We ran MACE-MPA-0 (machine-learned potential) on Li7O2Cl3 (I4/mmm) and found that its Hill-averaged shear modulus GH is 29.57 GPa, its aggregate Young's modulus Y (VRH) is 74.02 GPa, its single-crystal elastic constant C11 is 90.94 GPa, its single-crystal elastic constant C12 is 26.49 GPa, its single-crystal elastic constant C13 is 31.28 GPa and its single-crystal elastic constant C33 is 86.89 GPa. When BaCa2P2 (P-3m1) is calculated with PBEsol, the Hill-averaged shear modulus GH is 23.32 GPa, the aggregate Young's modulus Y (VRH) is 59.18 GPa, the single-crystal elastic constant C11 is 74.17 GPa, the single-crystal elastic constant C12 is 34.55 GPa and the single-crystal elastic constant C13 is 29.48 GPa. We ran PET-OMat-S (machine-learned potential) on Y4Ti4Pb3Ge (I4mm) and found that its Hill-averaged shear modulus GH is 36.11 GPa, its aggregate Young's modulus Y (VRH) is 92.56 GPa, its single-crystal elastic constant C11 is 146.1 GPa, its single-crystal elastic constant C12 is 22.19 GPa, its single-crystal elastic constant C13 is 41.70 GPa and its single-crystal elastic constant C33 is 132.5 GPa. We ran PBEsol on CuSiPS (R3m) and found that its Hill-averaged shear modulus GH is 46.76 GPa, its aggregate Young's modulus Y (VRH) is 121.4 GPa, its single-crystal elastic constant C11 is 166.9 GPa, its single-crystal elastic constant C12 is 70.02 GPa, its single-crystal elastic constant C13 is 60.02 GPa and its single-crystal elastic constant C33 is 186.3 GPa. When CsKAuSb (Ama2) is calculated with PBEsol, the Hill-averaged shear modulus GH is 5.69 GPa, the aggregate Young's modulus Y (VRH) is 15.27 GPa, the maximum zone-centre vibrational frequency of the computational cell is 178.7 cm⁻¹, the Poisson's ratio (Hill) is 0.342, the polycrystalline longitudinal sound velocity is 2.074 km/s and the polycrystalline transverse sound velocity is 1.016 km/s. When Y2ZnCo3 (R-3m) is calculated with PET-OMat-S (machine-learned potential), the Hill-averaged shear modulus GH is 27.10 GPa, the aggregate Young's modulus Y (VRH) is 74.06 GPa, the single-crystal elastic constant C11 is 151.4 GPa, the single-crystal elastic constant C12 is 90.78 GPa, the single-crystal elastic constant C13 is 67.58 GPa and the single-crystal elastic constant C33 is 104.8 GPa. We ran PET-OMAD-S (machine-learned potential) on ZrMoW4 (F-43m) and found that its Hill-averaged shear modulus GH is 92.44 GPa, its aggregate Young's modulus Y (VRH) is 246.1 GPa, its single-crystal elastic constant C11 is 344.5 GPa, its single-crystal elastic constant C12 is 191.5 GPa, its single-crystal elastic constant C44 is 104.9 GPa and its Poisson's ratio (Hill) is 0.331. When ScRhNiCd (F-43m) is calculated with PET-OMat-S (machine-learned potential), the Hill-averaged shear modulus GH is 38.21 GPa, the aggregate Young's modulus Y (VRH) is 104.0 GPa, the single-crystal elastic constant C11 is 147.8 GPa, the single-crystal elastic constant C12 is 113.3 GPa, the single-crystal elastic constant C44 is 64.58 GPa and the Poisson's ratio (Hill) is 0.361.